DFT results

Task: estimate the r2SCAN+rVV10 result for rhombohedral C2 La4 Se1 (space group R-3m, #166).
Answer: unscreened Drude ħω_p 2.61 eV, smallest principal Drude plasma energy ħω_p 1.56 eV, lowest plasmon excitation energy 10.87 eV, solar absorptance αs (opaque) 61 %, VLT (10 nm film) 34 % and spectral extent of optical hyperbolicity 0.00 eV

Task: estimate the DFT-r2SCAN result for tetragonal Mn4 Ta3 V1 (space group P4/mmm, #123).
Answer: unscreened Drude ħω_p 4.13 eV, smallest principal Drude plasma energy ħω_p 2.81 eV, lowest plasmon excitation energy 21.14 eV, solar absorptance αs (opaque) 43 %, VLT (10 nm film) 15 % and spectral extent of optical hyperbolicity 0.00 eV